When GaPt8Pd2 (C2/m, No. 12) is calculated with r²SCAN, the Ga 4p PDOS per atom integrated over occupied states is 2.2 and the barycentre of the filled part of the Ga 4p band referenced to the Fermi energy is -5.08 eV.